DFT results

Task: estimate the HISS result for K2HgGeSe4(100) surface (I-42m) (7.9 Å film).
Answer: VBM depth below vacuum 6.44 eV

Task: estimate the GGA-PBEsol result for a neutral C vacancy in Y6C2N (C2/m) (36-atom cell) (remark: doubtful: the average over energy may be far from the value at the Fermi level itself, and can even change the other way).
Answer: density of electronic states g(E) within roughly 0.4 eV on either side of the Fermi level 0.880 states/eV per atom

Task: estimate the PBEsol+DMFT result for InCoTiSe3 (P21/m).
Answer: max. long-lived d moment (PM state) 0.982 μB and max. d-shell μ_inst 1.634 μB

Q: What does LDA give for ScSbS3 (P21/m)?
A: The volume is 21.9 Å3/atom.

Q: What does r2SCAN+SOC give for YPt2B2C (I4/mmm)?
A: The ΔE_f is -0.71 eV/atom.

Q: What does r2SCAN+D4 give for Bi on the Te site (site 2 of 5) in In7Te10 (R32) (1 in 20)?
A: The calculated largest spacing between adjacent energy levels near the Fermi level is 0.970 eV and the calculated ε(lowest unoccupied) − ε(highest occupied) is 0.000 eV.

Task: estimate the GGA-PBEsol result for Pb4SnS5 (I4/m).
Answer: Hill shear modulus 33.07 GPa, VRH Young's modulus 83.82 GPa, C11 131.6 GPa, C12 32.11 GPa, C13 15.53 GPa and C33 150.2 GPa

Q: What does PET-MAD-S 1.6 (machine-learned potential) give for the (10-10) surface of Ta2Nb (P-3m1) (4.0 Å film)?
A: The specific surface energy is 2.85 J m⁻².

Task: estimate the r²SCAN result for Bi substituting for Ag in chalcopyrite AgGaS2 (I-42d) (12.5% Bi).
Answer: a-axis length 5.849 Å, unit cell dimension c 10.27 Å and change in average atomic volume 1.996 %

Q: What does HSE06+D3 give for Sb2SSeTe (P21/m)?
A: The calculated electronic band gap is 0.50 eV.

Q: What does SevenNet-0 (machine-learned potential) give for Pt on the Ga site in chalcopyrite CuGaTe2 (1 in 8)?
A: The energy of substitution is 0.34 eV.

Q: What does r²SCAN give for the (100) surface of TlNbOF4 (C2) (13.9 Å film)?
A: The calculated electronic band gap is 4.17 eV.

Task: estimate the GGA-PBEsol result for Sr on the La site in LaIr (P63/mmc) (1 in 16).
Answer: density of electronic states g(E) within roughly 0.4 eV on either side of the Fermi level 0.494 states/eV per atom

Task: estimate the GGA-PBEsol result for a film with its surfaces parallel to the (101) planes of PdAuAl4 (about 14 Å thick ({111} on the underlying cubic axes), with Ga for the outermost Al) (remark: doubtful).
Answer: density of electronic states g(E) within roughly 0.2 eV on either side of the Fermi level 0.437 states/eV per atom

Task: estimate the GGA-PBEsol result for a neutral Al vacancy defect in AlB2P3 (Pmm2) (48-atom cell, from the pure elements) (remark: doubtful: the cell isn't fully relaxed).
Answer: formation enthalpy 1.67 eV

Task: estimate the GGA-PBEsol result for Fe2Co3Ni2(100) surface (C2/m) (7.7 Å film).
Answer: workfunction 4.31 eV